gaseous Ru(NH2)3⁺, singlet, cation of: triamidoruthenium
functional: ωB97X-D3(BJ)
remark: a ground state's spin is unsure
zero-point vibrational energy (ZPVE): 2.173 eV

Y adatom on free-standing 1H-MoS<sub>2</sub> monolayer with a θ = 21.8° 5-7 tilt GB featuring Mo-Mo bonds, where it lands
functional: r2SCAN+rVV10
Q<sub>B</sub>(Y): 1.80 e
Hirshfeld magnetic moment of Y: 0.00 Bohr magnetons
total spin moment M<sub>tot</sub>: 1 Bohr magnetons
nearest-neighbour Y–S distance: 2.61 Å
nearest-neighbour Y–Mo distance: 2.99 Å

Ni(Me-amd)2 adsorbed on Al/Ni-terminated NiAl(110) precovered with 4.9 CN per nm², 1.64 nm² cell, Me-amd: N,N'-dimethylacetamidinate
functional: r2SCAN+rVV10//rev-vdW-DF2
remark: the same calculation in rev-vdW-DF2 missed its lab check on clean surfaces; it binds differently on the clean surface
shift in adsorption energy vs. the clean surface (positive if weaker): 0.11 eV

amorphous TiO2, reaction Ti-O + HF → Ti-F + H-O of one molecule with one Ti-O bond, at one 1.95 Å bond picked as typical, with the attacked Ti bonded to 6 O, and the leaving O to 3 Ti at angles of 107° and 135° to the bond
functional: PBE0-D3(BJ) on r2SCAN+rVV10 geometries
remark: the same calculation in r2SCAN+rVV10 missed its lab check on reaction energies; a learned potential made the glass; other bonds change too; the search is unsure in glasses with a metal; the molecule splits at another bond first; the attacked bond doesn't fully break
energy of reaction from the separated gas molecule and glass, negative when energetically favored: 0.25 eV

Al in Fm-3m, cleavage through a sheet of Pd on Al sites in the (111) plane, 3.63 Pd per nm² or 1 per 4 primitive cells of the plane, neutral cell, cut between atomic planes 2.30 Å apart
functional: PBEsol on rescaled r2SCAN geometries
remark: not checked against measurements
W<sub>sep</sub>(with Pd) − W<sub>sep</sub>(pure) per Pd atom for rigid cleavage: 0.14 eV
peak cohesive stress in unrelaxed cleavage, approximated by the stress at r2SCAN's peak-stress opening: 13.2 GPa
relative change in peak traction compared with the pure crystal, estimated at the r2SCAN peak opening: 9.0 %

Cu(CH3N(CH3)CH2C(CH3)O) adsorbed on Al-terminated θ-CuAl2(001)
functional: rev-vdW-DF2
sum of net atomic Bader charges over the adsorbate: -2.17 e
work function shift on adsorption at 1 adsorbate per 1.46 nm²: -0.85 eV
highest-frequency harmonic mode of the adsorbate: 3041 cm^-1

wurtzite GaN in P6<sub>3</sub>mc, hydrogen interstitial, charge +1, no free-carrier scattering, 1e20 defects/cm³
functional: r2SCAN + T-matrix and Boltzmann transport
remark: this method missed its lab check on dopants that give free carriers; the defect's scattering is probably a little low; rough, as an atom is too loosely held to be harmonic
average defect scattering rate of 1 THz phonons from the force-constant difference alone: 0.55 ns⁻¹
average defect scattering rate of 1.5 THz phonons from the force-constant difference alone: 3.9 ns⁻¹
average defect scattering rate of 2 THz phonons from the force-constant difference alone: 23 ns⁻¹
average defect scattering rate of 3 THz phonons from the force-constant difference alone: 180 ns⁻¹
average defect scattering rate of 4 THz phonons from the force-constant difference alone: 68 ns⁻¹
average defect scattering rate of 6 THz phonons from the force-constant difference alone: 54 ns⁻¹

gas-phase dissociation MoCpCl(CO)3⁺ → MoCp(CO)3 + Cl⁺
functional: ωB97M-V//ωB97X-D3(BJ)
remark: not checked against measurements
dissociation energy at 0 K: 8.82 eV

gas-phase reaction InH2(NEtMe) → InH2(NHMe) + C2H4
functional: CCSD(T)//PBE0-D3(BJ)
remark: not checked against measurements
reaction enthalpy ΔH<sub>r</sub> at T = 298 K: 76.3 kJ mol⁻¹

the aqueous cleavage of the Si-Ge bond of Si(OSiH3)(GeH3)2-GeH3 (a cluster model of SiGe under its native oxide) by water, 3 further explicit waters, in pure water, direct path with no adduct
functional: ωB97M-V/C-PCM//B3LYP-D4
remark: this method missed its lab check; the change with temperature is unreliable; ωB97M-V's barriers for Ge and SiGe are far above those from measured etch rates
log₁₀(k<sub>TST</sub>/s⁻¹) per bond (pure H₂O, 80 °C): -2.8
log₁₀(k<sub>TST</sub>/s⁻¹) per bond (pure H₂O, 160 °C): -1.4

amorphous phase of In-Ga-Zn-O with 3:1:2 cation stoichiometry, H atom (neighbours Ga at 1.60 Å (which has 3 O), In at 2.26 Å (4 O); nearest O at 2.54 and 2.56 Å; H at 1.98 Å) at an O vacancy holding two H (charge +2; as one H on metal and a hydroxyl; the missing O was bonded to 2 In and 1 Ga; nearest metals Ga at 1.8 Å, In at 2.2 Å, In at 2.4 Å, Ga at 3.4 Å and Zn at 3.5 Å)
functional: HSE06 on r2SCAN geometries
remark: such values missed their lab check, which had only other elements; a learned potential made the glass
C_Q (e²qQ/h) of ²H: 0.070 MHz
quadrupole asymmetry parameter η: 0.18

isolated neutral Fe–Ni diatomic system, lowest electronic state found
functional: scalar-relativistic r2SCAN
E(HOMO) at a distance of 1.2 Å: -3.46 eV
E(HOMO) at a distance of 1.3 Å: -3.91 eV
E(HOMO) at a distance of 1.4 Å: -3.76 eV
E(HOMO) at a distance of 1.5 Å: -3.18 eV
E(HOMO) at a distance of 1.6 Å: -2.93 eV
E(HOMO) at a distance of 1.8 Å: -2.90 eV

α-AlF3(01-12) at its sixfold site, ligand transfer F* + SiHCl(CH3)2 → Cl* + SiHF(CH3)2, which hands Cl to a top Al atom (originally bonded to 6 F), 1.92 nm² cell
functional: RPBE//r2SCAN+rVV10
remark: r2SCAN+rVV10 missed its lab check on barriers; a lower path may exist; the barrier may be largely the molecule's release from another site; the saddle may be that of another motion
intrinsic barrier from the adsorbed state: 0.87 eV
E<sub>TS</sub> relative to the separated reactants: 0.82 eV
reverse reaction barrier with the products still adsorbed: 1.20 eV
overall barrier height with desorption, max(E<sub>j</sub> − E<sub>i</sub>) for state j after state i: 0.87 eV

gaseous FeOBr2, name: dibromooxoiron
functional: B2GP-PLYP-D3(BJ)//ωB97X-D3(BJ)
remark: spin-contaminated
relative electronic energy of the triplet (quintet = 0): 0.11 eV

Ni<sub>2</sub>Si(001) surface in Pnma, outer planes as cut: Ni/Ni/Si/Ni at depths of 0.0/0.7/1.3/1.7 Å, axes: 5.0 × 3.7 × 7.0 Å
functional: rev-vdW-DF2
remark: not checked against measurements
surface energy γ (at mid-range chemical potentials): 2.5 J/m^2
surface energy γ (Si-poor limit): 2.4 J/m^2
surface energy γ (Si-rich limit): 2.7 J/m^2

Al3Sc in Pm-3m, free-standing 1.88 nm thick (110) film, 13 atomic layers, both faces Al-terminated, 300 K, current along [1-10]
functional: r2SCAN
remark: not checked against measurements
G<sub>ball</sub>/W (ΔE<sub>F</sub> = -0.2 eV): 9.20 G₀/nm
G<sub>ball</sub>/W (ΔE<sub>F</sub> = -0.1 eV): 9.61 G₀/nm
G<sub>ball</sub>/W (ΔE<sub>F</sub> = +0.1 eV): 9.94 G₀/nm
G<sub>ball</sub>/W (ΔE<sub>F</sub> = +0.2 eV): 10.2 G₀/nm

amorphous In-Ga-Zn oxide (In:Ga:Zn = 2:1:3), O atom (bonded to 2 In and 2 Zn; 3.31 Å from the defect) at an O vacancy holding one H (charge -1; as H on metal; the missing O was bonded to 1 In, 2 Ga and 1 Zn; nearest metals Ga at 1.3 Å, In at 1.7 Å, Zn at 2.7 Å, Ga at 3.1 Å and Zn at 3.3 Å)
functional: r2SCAN
remark: such values missed their lab check; a learned potential made the glass; metals trap two of the electrons, and in HSE06 such forms are almost never as stable as charge +1; the sign means little, as η is near 1
¹⁷O NMR quadrupolar coupling parameter C_Q: -2.43 MHz
quadrupole asymmetry parameter η: 0.94

wurtzite AlN doped with 4.17% B on the cation sites, (0001) film at 0% biaxial strain, one quasi-random Al46B2N48 cell
functional: PBEsol
remark: not checked against measurements
a-axis lattice constant: 3.091 Å
unit-cell edge c: 4.949 Å

a (001) superlattice of rutile TiO2 and HfO2, 2 and 2 cation planes in turn, stress-free, space group I-4, the ideal rutile cell's axes a ≤ b
functional: r2SCAN+rVV10
remark: not checked against measurements; functionals give different space groups
a-axis lattice constant: 4.705 Å
lattice parameter b: 4.705 Å
cell parameter along the c axis: 3.088 Å
V/f.u.: 34.18 Å³

hcp Co in P63/mmc, Si migration by the vacancy mechanism, path: the lowest for long-range travel within one plane, on Co's site, paired with a vacancy of Co
functional: RPBE
remark: a rival form or path lies close; this method missed its lab check
migration volume (positive if pressure raises the barrier): 1.5 Å³
strain derivative of the migration barrier for biaxial strain in the (001) plane (tensile positive): -40 meV/%
minimum strain derivative of the migration barrier over orientations, uniaxial stress along [100] (tensile strain positive): -33 meV/%
max. dE_m/dε over orientations (uniaxial stress ∥ [100], tensile ε > 0): 32 meV/%

polar orthorhombic (Pca21) ZrO2 with Gd on 12.5% of the cation sites and compensating vacancies on 3.12% of the O sites, (111) film at +2% biaxial strain, one quasi-random Zr28Gd4O62 cell
functional: r2SCAN+rVV10
remark: the polar phase is strongly distorted; a more distorted form of the stress-free polar phase is lower
average Z*<sub>Born</sub>(Gd): 4.04 e
average Z*<sub>Born</sub>(Zr): 5.30 e
average Z*<sub>Born</sub>(O): -2.66 e

Al<sub>5</sub>Y<sub>3</sub>O<sub>12</sub> garnet, zirconium substitutional on yttrium
functional: HSE06
remark: less sure for a partly filled d or f shell; the host's gap may be too narrow; this method missed its lab check
(+/0) charge transition level above the VBM: 4.95 eV
(+/0) charge transition level below the CBM: 1.35 eV

Hf3Ge2 in P4/mbm, r2SCAN structure
functional: r2SCAN with spin–orbit coupling
average Fermi velocity: 3.80 ×10⁵ m/s

insertion TiBr<sub>4</sub>(g) + SiCl<sub>2</sub>(g) → Ti(SiBrCl<sub>2</sub>)Br<sub>3</sub>(g)
functional: transition-state theory with Eckart tunneling on ωB97M-V//ωB97X-D3(BJ)
remark: this method missed its lab check on rates; part of the path wasn't followed, so the barrier may be higher; may be far slower at low pressure
log10 k at 100 °C (high-pressure limit, k in cm³ molecule⁻¹ s⁻¹): -18.7
log10 k at 200 °C (high-pressure limit, k in cm³ molecule⁻¹ s⁻¹): -17.8
log10 k at 300 °C (high-pressure limit, k in cm³ molecule⁻¹ s⁻¹): -17.2
log10 k at 400 °C (high-pressure limit, k in cm³ molecule⁻¹ s⁻¹): -16.7